First-principles data

We ran r2SCAN-D4//ωB97X-D3(BJ) on gaseous Os(OH)2 (name: dihydroxoosmium) (remark: not checked against measurements) and found that its vertical detachment energy of the anion is 2.13 eV. When gaseous c-C3F6O (name: hexafluoropropylene oxide) is calculated with ωB97M-V//ωB97X-D3(BJ) (remark: not checked against measurements; spin-contaminated), the vertical detachment energy of the rearranged anion is 4.94 eV. We ran r2SCAN-D4//ωB97X-D3(BJ) on gaseous FeI2(CO)3 (name: tricarbonyldiiodoiron) (remark: not checked against measurements; the double hybrid and the other functionals disagree; probably a little low, as the bonds to iodine come out too short) and found that its vertical detachment energy of the anion is 3.53 eV. We ran CCSD(T)//ωB97X-D3(BJ) on gaseous BCl2(NHMe) (name: dichloro(methylamino)borane) (remark: not checked against measurements; the ion is at best metastable) and found that its vertical detachment energy of the anion is 0.66 eV.